Calculated properties

r2SCAN predicts that TiHg$_2$TeS in P$\bar{3}$m1 has a volumetric mass density of 7.71 g/cm^3, an energy above the convex hull of competing phases of 85 meV per atom, a cohesive energy E$_c$ of 2.83 eV atom⁻¹ and an electronic DOS g(E$_F$) of 0.25 per eV per atom.
r2SCAN gives WNaO$_3$ in Im$\bar{3}$ a formation energy per atom of -2.29 eV atom⁻¹.
HSE06 predicts that Cs3MgCl5 in I4/mcm has a calculated smallest direct gap of 5.99 eV.
r2SCAN+U gives the (010) surface of Li9NiCo5Si5O20 in Pc (on: cation) a ΔE$_{ads}$(CO) at a metal/metalloid cation site of -1.52 eV, a ΔE$_{ads}$(H$_2$O) at a metal/metalloid cation site of -0.80 eV and an adsorption energy difference (CO minus H$_2$O) at a metal or metalloid cation site of -0.72 eV.
r2SCAN predicts that Ni$_2$B (dinickel boride) in I4/mcm has a volumetric mass density of 8.32 g/cm^3, an energy above the convex hull of competing phases of -21 meV per atom, a cohesive energy E$_c$ of 5.43 eV atom⁻¹ and an electronic DOS g(E$_F$) of 0.57 per eV per atom. Experiment gives it a density of 7.9 g/cm³ (CuAl2 type).
r2SCAN gives a (130) slab of base-centered orthorhombic (BCO) nitinol (nonmagnetic calculation) a work function of 3.92 eV.
r2SCAN gives Rh$_2$BiTe$_3$ in Pc a bulk modulus B$_0$ of 100 GPa.
r2SCAN gives SrAl$_2$O$_4$ (strontium aluminate) in C2 a volumetric mass density of 3.54 g/cm^3, an energy above the convex hull of competing phases of 14 meV per atom and a cohesive energy E$_c$ of 6.21 eV atom⁻¹.
r2SCAN+rVV10 predicts that BiScTh in I4/mmm has a volumetric mass density of 9.47 g/cm^3, an energy above the convex hull of competing phases of 27 meV per atom, a cohesive energy E$_c$ of 4.95 eV atom⁻¹ and an electronic DOS g(E$_F$) of 0.90 per eV per atom.
r2SCAN gives CaFe2O4-type La$_2$BaO$_4$ a Raman efficiency of the most intense line above 50 cm⁻¹ of 60.9 10⁻⁹ per cm and steradian, a total Raman scattering efficiency above 50 cm⁻¹ (excluding LO modes) of 537.6 10⁻⁹ per cm and steradian, a strongest-peak-to-total Raman area ratio A$_{peak}$/A$_{total}$ of 11 % and a highest Γ-point phonon frequency without LO–TO splitting of 538 cm-1.
r2SCAN gives In$_2$Fe$_5$Ti$_6$ in R$\bar{3}$m a volumetric mass density of 6.65 g/cm^3, an energy above the convex hull of competing phases of 118 meV per atom, a cohesive energy E$_c$ of 4.44 eV atom⁻¹ and an electronic DOS g(E$_F$) of 0.62 per eV per atom.
r2SCAN gives Cu$_5$LiP$_2$S$_8$ in Pm a formation energy per atom of -0.49 eV atom⁻¹.
r2SCAN predicts that the (100) surface of NaAlGeO4 in I-4 has an ionization potential (IP) of 5.64 eV.
the study of doping limits (r2SCAN+rVV10, against HSE06's band edges) predicts that WSn$_3$Te$_5$ in Pc has an n-type pinning energy below the CBM of 0.46 eV.
r2SCAN gives CdCa$_3$O$_4$ in C2/m a mean atomic volume of 13.5 A^3/atom.
r2SCAN+D4 gives CuAl$_2$O$_4$H in Cm a mean atomic volume of 9.0 A^3/atom.
r2SCAN gives BaGe$_4$O$_9$ (barium tetragermanate) in Pca2$_1$ a bulk modulus B$_0$ of 99 GPa.
PBEsol predicts that CoVB in Pnma has a net magnetization of 0.00 μB/atom.
r2SCAN gives the (110) surface of Ni in Fm-3m a work function of 4.49 eV. When the (110) surface of Ni (Fm-3m) is measured, the work function is 5.04 eV (fcc, single crystal, (110) face, photoemission).
r2SCAN predicts that ScYSe$_2$ in R3m has a mean atomic volume of 22.3 A^3/atom.
HSE06 predicts that MgZn5O6 in C2/m has a calculated band gap of 3.12 eV.
HSE06 predicts that CuZn2AlSe4 in I-42m has a net magnetization of 0.00 μB/atom.
PBEsol predicts that Hf$_6$ScLu$_7$N$_{14}$ in R$\bar{3}$ has a formation energy per atom of -1.98 eV atom⁻¹.
r2SCAN+rVV10 predicts that AgInTe$_2$ (silver indium telluride) in P$\bar{4}$m2 has a volumetric mass density of 5.94 g/cm^3, an energy above the convex hull of competing phases of 10 meV per atom and a cohesive energy E$_c$ of 3.02 eV atom⁻¹. Measurements on AgInTe2 (I-42d) find a cohesive energy of 2.68 eV per atom (mass spectrometry). Measurements on AgInTe2 (chalcopyrite, I-42d) find a density of 6.12 g/cm³ (X-ray).